| Compound | Symmetry | System | Method | Remark | Result |
|---|---|---|---|---|---|
| Y5Pd2In4 | Pbam | r2SCAN structure, axes c < a < b | r2SCAN + Boltzmann transport with a constant relaxation time | this method missed its lab check on Hall coefficients for a constant mean free path; a component's sign depends on the scattering that is assumed; so anisotropic that a polycrystal's value can lie far from the mean | ordinary low-field Hall coefficient R_H for B ∥ a at 295 K (negative for electrons) -3.99 ×10⁻¹⁰ m³/C; weak-field ordinary Hall coefficient at 295 K with the magnetic field along the b axis 1.93 ×10⁻¹⁰ m³/C; ordinary part of the weak-field Hall coefficient at 295 K for H//c (R_H < 0 if electron-like) 2.01 ×10⁻¹⁰ m³/C; ordinary R_H at 295 K (low-field limit, directional average, negative if electron-like) -0.016 ×10⁻¹⁰ m³/C |
| tetragonal Hg-Cd compound HgCd2 | I4/mmm | - | RPBE + Boltzmann transport with electron-phonon scattering | the same calculation in r2SCAN missed its lab check on Hall coefficients for a constant mean free path; the functionals disagree on the Hall coefficient's sign; the phonons aren't converged | ordinary low-field Hall coefficient R_H for B ∥ a at 295 K (negative for electrons) -0.760 ×10⁻¹⁰ m³/C; ordinary part of the weak-field Hall coefficient at 295 K for H//c (R_H < 0 if electron-like) -0.509 ×10⁻¹⁰ m³/C; ordinary R_H at 295 K (low-field limit, directional average, negative if electron-like) -0.676 ×10⁻¹⁰ m³/C; 295 K Hall mobility calculated from directional means (phonon scattering only) 3.0 cm² V⁻¹ s⁻¹ |
| orthorhombic tungsten cobalt boride W2CoB2 | Immm | crystal structure from r²SCAN, cell edges a, b, c in order of increasing length | PBEsol + Boltzmann transport with a constant relaxation time | the same calculation in r2SCAN missed its lab check on Hall coefficients for a constant mean free path; the mean Hall coefficient's sign depends on the scattering that is assumed | ordinary low-field Hall coefficient R_H for B ∥ a at 295 K (negative for electrons) 0.139 ×10⁻¹⁰ m³/C; weak-field ordinary Hall coefficient at 295 K with the magnetic field along the b axis -1.61 ×10⁻¹⁰ m³/C; ordinary part of the weak-field Hall coefficient at 295 K for H//c (R_H < 0 if electron-like) 1.08 ×10⁻¹⁰ m³/C; ordinary R_H at 295 K (low-field limit, directional average, negative if electron-like) -0.132 ×10⁻¹⁰ m³/C |
| orthorhombic Nb-Pd compound NbPd2 | Immm | cell setting with a < b < c | PBEsol + Boltzmann transport with electron-phonon scattering | the same calculation in r2SCAN missed its lab check on Hall coefficients for a constant mean free path; so anisotropic that a polycrystal's value can lie far from the mean | ordinary low-field Hall coefficient R_H for B ∥ a at 295 K (negative for electrons) 0.958 ×10⁻¹⁰ m³/C; weak-field ordinary Hall coefficient at 295 K with the magnetic field along the b axis -0.364 ×10⁻¹⁰ m³/C; ordinary part of the weak-field Hall coefficient at 295 K for H//c (R_H < 0 if electron-like) 1.15 ×10⁻¹⁰ m³/C; ordinary R_H at 295 K (low-field limit, directional average, negative if electron-like) 0.582 ×10⁻¹⁰ m³/C; 295 K Hall mobility calculated from directional means (phonon scattering only) 5.3 cm² V⁻¹ s⁻¹ |
| tetragonal lanthanum nickel silicide LaNi2Si2 | I4/mmm | r2SCAN-relaxed structure | PBEsol + Boltzmann transport with a constant relaxation time | the same calculation in r2SCAN missed its lab check on Hall coefficients for a constant mean free path | ordinary low-field Hall coefficient R_H for B ∥ a at 295 K (negative for electrons) 1.67 ×10⁻¹⁰ m³/C; ordinary part of the weak-field Hall coefficient at 295 K for H//c (R_H < 0 if electron-like) -1.83 ×10⁻¹⁰ m³/C; ordinary R_H at 295 K (low-field limit, directional average, negative if electron-like) 0.504 ×10⁻¹⁰ m³/C |
| tetragonal Sc-Sn compound ScSn2 | I4_1/amd | r2SCAN-relaxed structure | HSE06 + Boltzmann transport with a constant mean free path | the same calculation in r2SCAN missed its lab check; so anisotropic that a polycrystal's value can lie far from the mean | ordinary low-field Hall coefficient R_H for B ∥ a at 295 K (negative for electrons) -2.29 ×10⁻¹⁰ m³/C; ordinary part of the weak-field Hall coefficient at 295 K for H//c (R_H < 0 if electron-like) -0.995 ×10⁻¹⁰ m³/C; ordinary R_H at 295 K (low-field limit, directional average, negative if electron-like) -1.86 ×10⁻¹⁰ m³/C |
| hexagonal tantalum diboride | - | r2SCAN-relaxed structure | PBEsol + Boltzmann transport with a constant mean free path | the same calculation in r2SCAN missed its lab check | ordinary low-field Hall coefficient R_H for B ∥ a at 295 K (negative for electrons) -1.32 ×10⁻¹⁰ m³/C; ordinary part of the weak-field Hall coefficient at 295 K for H//c (R_H < 0 if electron-like) -0.797 ×10⁻¹⁰ m³/C; ordinary R_H at 295 K (low-field limit, directional average, negative if electron-like) -1.14 ×10⁻¹⁰ m³/C |
| L10 PtZn | - | r2SCAN-relaxed structure | HSE06 + Boltzmann transport with a constant relaxation time | the same calculation in r2SCAN missed its lab check on Hall coefficients for a constant mean free path | ordinary low-field Hall coefficient R_H for B ∥ a at 295 K (negative for electrons) -0.255 ×10⁻¹⁰ m³/C; ordinary part of the weak-field Hall coefficient at 295 K for H//c (R_H < 0 if electron-like) 1.70 ×10⁻¹⁰ m³/C; ordinary R_H at 295 K (low-field limit, directional average, negative if electron-like) 0.396 ×10⁻¹⁰ m³/C |
| CaBe2Ge2-type YIr2Si2 | - | r2SCAN-relaxed structure | r2SCAN + spin-orbit coupling + Boltzmann transport with a constant mean free path | the same calculation in r2SCAN missed its lab check; so anisotropic that a polycrystal's value can lie far from the mean | ordinary low-field Hall coefficient R_H for B ∥ a at 295 K (negative for electrons) 0.727 ×10⁻¹⁰ m³/C; ordinary part of the weak-field Hall coefficient at 295 K for H//c (R_H < 0 if electron-like) -0.307 ×10⁻¹⁰ m³/C; ordinary R_H at 295 K (low-field limit, directional average, negative if electron-like) 0.382 ×10⁻¹⁰ m³/C |
| orthorhombic La-Al compound La3Al11 | Immm | crystal structure from r²SCAN, cell edges a, b, c in order of increasing length | LAK + Boltzmann transport with a constant mean free path | the same calculation in r2SCAN missed its lab check; the mean Hall coefficient's sign depends on the scattering that is assumed | ordinary low-field Hall coefficient R_H for B ∥ a at 295 K (negative for electrons) -1.84 ×10⁻¹⁰ m³/C; weak-field ordinary Hall coefficient at 295 K with the magnetic field along the b axis -0.483 ×10⁻¹⁰ m³/C; ordinary part of the weak-field Hall coefficient at 295 K for H//c (R_H < 0 if electron-like) 1.23 ×10⁻¹⁰ m³/C; ordinary R_H at 295 K (low-field limit, directional average, negative if electron-like) -0.362 ×10⁻¹⁰ m³/C |
| D022 VNi3 | - | r2SCAN-relaxed structure | r2SCAN + Boltzmann transport with a constant mean free path | this method missed its lab check; a component's sign depends on the scattering that is assumed | ordinary low-field Hall coefficient R_H for B ∥ a at 295 K (negative for electrons) 0.971 ×10⁻¹⁰ m³/C; ordinary part of the weak-field Hall coefficient at 295 K for H//c (R_H < 0 if electron-like) -0.310 ×10⁻¹⁰ m³/C; ordinary R_H at 295 K (low-field limit, directional average, negative if electron-like) 0.544 ×10⁻¹⁰ m³/C |
| tetragonal Ba-Sn compound Ba5Sn3 | I4/mcm | r2SCAN-relaxed structure | HSE06 + Boltzmann transport with a constant relaxation time | the same calculation in r2SCAN missed its lab check on Hall coefficients for a constant mean free path; its Fermi surface is small, so slight doping could change this greatly; so anisotropic that a polycrystal's value can lie far from the mean | ordinary low-field Hall coefficient R_H for B ∥ a at 295 K (negative for electrons) -266 ×10⁻¹⁰ m³/C; ordinary part of the weak-field Hall coefficient at 295 K for H//c (R_H < 0 if electron-like) 277 ×10⁻¹⁰ m³/C; ordinary R_H at 295 K (low-field limit, directional average, negative if electron-like) -84.7 ×10⁻¹⁰ m³/C |
| delta-tantalum(III) nitride | Fm-3m | r2SCAN-relaxed structure | HSE06 + Boltzmann transport with a constant mean free path | the same calculation in r2SCAN missed its lab check; the lattice has imaginary phonons at 295 K in one or more functionals | 295 K ordinary Hall coeff. (low field, − for electrons, + for holes) -0.462 ×10⁻¹⁰ m³/C |
| La2Al3Ge4 | Cmce | r2SCAN structure, axes a < c < b | r2SCAN + Boltzmann transport with a constant mean free path | this method missed its lab check; the mean Hall coefficient's sign depends on the scattering that is assumed; the bands' parts of the mean Hall coefficient nearly cancel, so unequal scattering could change even its sign; so anisotropic that a polycrystal's value can lie far from the mean | ordinary low-field Hall coefficient R_H for B ∥ a at 295 K (negative for electrons) -5.20 ×10⁻¹⁰ m³/C; weak-field ordinary Hall coefficient at 295 K with the magnetic field along the b axis 3.74 ×10⁻¹⁰ m³/C; ordinary part of the weak-field Hall coefficient at 295 K for H//c (R_H < 0 if electron-like) -3.81 ×10⁻¹⁰ m³/C; ordinary R_H at 295 K (low-field limit, directional average, negative if electron-like) -1.75 ×10⁻¹⁰ m³/C |
| B2 IrAl | - | r2SCAN-relaxed structure | LAK + Boltzmann transport with a constant relaxation time | the same calculation in r2SCAN missed its lab check on Hall coefficients for a constant mean free path; the mean Hall coefficient's sign depends on the scattering that is assumed | 295 K ordinary Hall coeff. (low field, − for electrons, + for holes) 0.258 ×10⁻¹⁰ m³/C |
| L12 NbRu3 | Pm-3m | r2SCAN structure | r2SCAN + spin-orbit coupling + Boltzmann transport with a constant relaxation time | the same calculation in r2SCAN missed its lab check on Hall coefficients for a constant mean free path | 295 K ordinary Hall coeff. (low field, − for electrons, + for holes) 1.42 ×10⁻¹⁰ m³/C |
| orthorhombic lithium platinum hydride Li2PtH2 | Immm | crystal structure from r²SCAN, cell edges a, b, c in order of increasing length | r2SCAN + spin-orbit coupling + Boltzmann transport with a constant mean free path | the same calculation in r2SCAN missed its lab check; the mean Hall coefficient's sign depends on the scattering that is assumed; so anisotropic that a polycrystal's value can lie far from the mean; numerically unsure, as it hardly conducts in one direction | ordinary low-field Hall coefficient R_H for B ∥ a at 295 K (negative for electrons) -10.2 ×10⁻¹⁰ m³/C; weak-field ordinary Hall coefficient at 295 K with the magnetic field along the b axis 4.60 ×10⁻¹⁰ m³/C; ordinary part of the weak-field Hall coefficient at 295 K for H//c (R_H < 0 if electron-like) 0.647 ×10⁻¹⁰ m³/C; ordinary R_H at 295 K (low-field limit, directional average, negative if electron-like) -1.65 ×10⁻¹⁰ m³/C |
| cubic Ti-Be compound TiBe | Pm-3m | r2SCAN-relaxed structure | HSE06 + Boltzmann transport with a constant mean free path | the same calculation in r2SCAN missed its lab check; it may really have a gap in this method | 295 K ordinary Hall coeff. (low field, − for electrons, + for holes) 18.2 ×10⁻¹⁰ m³/C |
| hexagonal La-Ni compound La7Ni3 | P6_3mc | r2SCAN-relaxed structure | r2SCAN + Boltzmann transport with a constant relaxation time | this method missed its lab check on Hall coefficients for a constant mean free path | ordinary low-field Hall coefficient R_H for B ∥ a at 295 K (negative for electrons) 3.56 ×10⁻¹⁰ m³/C; ordinary part of the weak-field Hall coefficient at 295 K for H//c (R_H < 0 if electron-like) -9.95 ×10⁻¹⁰ m³/C; ordinary R_H at 295 K (low-field limit, directional average, negative if electron-like) -0.941 ×10⁻¹⁰ m³/C |
| hexagonal Hf-Au-Ga compound HfAuGa | P-6m2 | r2SCAN-relaxed structure | r2SCAN + Boltzmann transport with a constant mean free path | this method missed its lab check; the mean Hall coefficient's sign depends on the scattering that is assumed; the bands' parts of the mean Hall coefficient nearly cancel, so unequal scattering could change even its sign | ordinary low-field Hall coefficient R_H for B ∥ a at 295 K (negative for electrons) -17.9 ×10⁻¹⁰ m³/C; ordinary part of the weak-field Hall coefficient at 295 K for H//c (R_H < 0 if electron-like) 21.3 ×10⁻¹⁰ m³/C; ordinary R_H at 295 K (low-field limit, directional average, negative if electron-like) -4.81 ×10⁻¹⁰ m³/C |
| hexagonal Ba-Al-Sn compound Ba5Al5Sn | P-6m2 | r2SCAN-relaxed structure | r2SCAN + spin-orbit coupling + Boltzmann transport with a constant relaxation time | the same calculation in r2SCAN missed its lab check on Hall coefficients for a constant mean free path | ordinary low-field Hall coefficient R_H for B ∥ a at 295 K (negative for electrons) 8.61 ×10⁻¹⁰ m³/C; ordinary part of the weak-field Hall coefficient at 295 K for H//c (R_H < 0 if electron-like) -15.0 ×10⁻¹⁰ m³/C; ordinary R_H at 295 K (low-field limit, directional average, negative if electron-like) 0.740 ×10⁻¹⁰ m³/C |
| half-Heusler LiInSn | F-43m | - | RPBE + Boltzmann transport with electron-phonon scattering | the same calculation in r2SCAN missed its lab check on Hall coefficients for a constant mean free path | 295 K ordinary Hall coeff. (low field, − for electrons, + for holes) -58.6 ×10⁻¹⁰ m³/C; phonon-limited Hall mobility μ_H at 295 K 290 cm² V⁻¹ s⁻¹ |
| hexagonal La-Ir compound LaIr5 | P6/mmm | r2SCAN-relaxed structure | r2SCAN + Boltzmann transport with a constant mean free path | this method missed its lab check | ordinary low-field Hall coefficient R_H for B ∥ a at 295 K (negative for electrons) 1.31 ×10⁻¹⁰ m³/C; ordinary part of the weak-field Hall coefficient at 295 K for H//c (R_H < 0 if electron-like) 2.03 ×10⁻¹⁰ m³/C; ordinary R_H at 295 K (low-field limit, directional average, negative if electron-like) 1.55 ×10⁻¹⁰ m³/C |
| cubic Li-Pt-Ga compound Li2PtGa | F-43m | - | r2SCAN + Boltzmann transport with electron-phonon scattering | this method missed its lab check on Hall coefficients for a constant mean free path | 295 K ordinary Hall coeff. (low field, − for electrons, + for holes) 0.788 ×10⁻¹⁰ m³/C; phonon-limited Hall mobility μ_H at 295 K 9.2 cm² V⁻¹ s⁻¹ |
| hexagonal potassium nickel arsenide K2Ni12As7 | P-6 | r2SCAN-relaxed structure | LAK + Boltzmann transport with a constant mean free path | the same calculation in r2SCAN missed its lab check; the mean Hall coefficient's sign depends on the scattering that is assumed; so anisotropic that a polycrystal's value can lie far from the mean | ordinary low-field Hall coefficient R_H for B ∥ a at 295 K (negative for electrons) -2.63 ×10⁻¹⁰ m³/C; ordinary part of the weak-field Hall coefficient at 295 K for H//c (R_H < 0 if electron-like) 3.64 ×10⁻¹⁰ m³/C; ordinary R_H at 295 K (low-field limit, directional average, negative if electron-like) -0.539 ×10⁻¹⁰ m³/C |
| tetragonal Pt-Ga compound Pt3Ga | P4/mbm | r2SCAN-relaxed structure | LAK + Boltzmann transport with a constant relaxation time | the same calculation in r2SCAN missed its lab check on Hall coefficients for a constant mean free path; the mean Hall coefficient's sign depends on the scattering that is assumed | ordinary low-field Hall coefficient R_H for B ∥ a at 295 K (negative for electrons) 1.18 ×10⁻¹⁰ m³/C; ordinary part of the weak-field Hall coefficient at 295 K for H//c (R_H < 0 if electron-like) 2.92 ×10⁻¹⁰ m³/C; ordinary R_H at 295 K (low-field limit, directional average, negative if electron-like) 1.76 ×10⁻¹⁰ m³/C |
| orthorhombic Pt-Al compound Pt5Al3 | Pbam | r2SCAN cell and atomic positions, with b > a > c | r2SCAN + Boltzmann transport with a constant relaxation time | this method missed its lab check on Hall coefficients for a constant mean free path | ordinary low-field Hall coefficient R_H for B ∥ a at 295 K (negative for electrons) -7.22 ×10⁻¹⁰ m³/C; weak-field ordinary Hall coefficient at 295 K with the magnetic field along the b axis -2.15 ×10⁻¹⁰ m³/C; ordinary part of the weak-field Hall coefficient at 295 K for H//c (R_H < 0 if electron-like) -2.18 ×10⁻¹⁰ m³/C; ordinary R_H at 295 K (low-field limit, directional average, negative if electron-like) -3.85 ×10⁻¹⁰ m³/C |
| tetragonal hafnium iridium boride Hf3Ir5B2 | P4/mbm | r2SCAN-relaxed structure | HSE06 + Boltzmann transport with a constant mean free path | the same calculation in r2SCAN missed its lab check; a component's sign depends on the scattering that is assumed; so anisotropic that a polycrystal's value can lie far from the mean; numerically unsure, as it hardly conducts in one direction | ordinary low-field Hall coefficient R_H for B ∥ a at 295 K (negative for electrons) 0.470 ×10⁻¹⁰ m³/C; ordinary part of the weak-field Hall coefficient at 295 K for H//c (R_H < 0 if electron-like) -138 ×10⁻¹⁰ m³/C; ordinary R_H at 295 K (low-field limit, directional average, negative if electron-like) -45.6 ×10⁻¹⁰ m³/C |
| tetragonal thallium copper selenide TlCuSe2 | I-42d | r2SCAN-relaxed structure | PBEsol + Boltzmann transport with a constant relaxation time | the same calculation in r2SCAN missed its lab check on Hall coefficients for a constant mean free path; its Fermi surface is small, so slight doping could change this greatly; it has a gap, or nearly one, in some functional, so may be no metal | ordinary low-field Hall coefficient R_H for B ∥ a at 295 K (negative for electrons) -513 ×10⁻¹⁰ m³/C; ordinary part of the weak-field Hall coefficient at 295 K for H//c (R_H < 0 if electron-like) -584 ×10⁻¹⁰ m³/C; ordinary R_H at 295 K (low-field limit, directional average, negative if electron-like) -537 ×10⁻¹⁰ m³/C |
| Rh3InPbS2 | R-3m | r2SCAN structure | r2SCAN + Boltzmann transport with a constant mean free path | this method missed its lab check; a component's sign depends on the scattering that is assumed; the bands' parts of the mean Hall coefficient nearly cancel, so unequal scattering could change even its sign; so anisotropic that a polycrystal's value can lie far from the mean | ordinary low-field Hall coefficient R_H for B ∥ a at 295 K (negative for electrons) 22.2 ×10⁻¹⁰ m³/C; ordinary part of the weak-field Hall coefficient at 295 K for H//c (R_H < 0 if electron-like) -16.4 ×10⁻¹⁰ m³/C; ordinary R_H at 295 K (low-field limit, directional average, negative if electron-like) 9.35 ×10⁻¹⁰ m³/C |
| orthorhombic nickel monoboride (NiB) | Cmcm | DFT-r2SCAN optimised structure, a_0 < c_0 < b_0 | LAK + Boltzmann transport with a constant mean free path | the same calculation in r2SCAN missed its lab check | ordinary low-field Hall coefficient R_H for B ∥ a at 295 K (negative for electrons) 0.807 ×10⁻¹⁰ m³/C; weak-field ordinary Hall coefficient at 295 K with the magnetic field along the b axis 3.05 ×10⁻¹⁰ m³/C; ordinary part of the weak-field Hall coefficient at 295 K for H//c (R_H < 0 if electron-like) 0.639 ×10⁻¹⁰ m³/C; ordinary R_H at 295 K (low-field limit, directional average, negative if electron-like) 1.50 ×10⁻¹⁰ m³/C |
| rhombohedral Ca-Pd compound Ca3Pd2 | R-3 | r2SCAN-relaxed structure | PBEsol + Boltzmann transport with a constant mean free path | the same calculation in r2SCAN missed its lab check; a component's sign depends on the scattering that is assumed | ordinary low-field Hall coefficient R_H for B ∥ a at 295 K (negative for electrons) 0.653 ×10⁻¹⁰ m³/C; ordinary part of the weak-field Hall coefficient at 295 K for H//c (R_H < 0 if electron-like) -5.88 ×10⁻¹⁰ m³/C; ordinary R_H at 295 K (low-field limit, directional average, negative if electron-like) -1.52 ×10⁻¹⁰ m³/C |